Computed values

RbPrSe2 (R-3m), +0.8% biaxial strain in the (10-10) plane / GGA-PBEsol / spin polarization around the Fermi energy: 100 % / highest spin moment of any atom: 1.946 Bohr magnetons / average in-plane stress (tensile positive): 0.468 GPa
GaCo₄Mn₃ (I4₁/amd) / r²SCAN / spin polarization around the Fermi energy: 31.43 % / highest spin moment of any atom: 3.016 Bohr magnetons / energy relative to the P4/mmm ordering: -4.193 meV/atom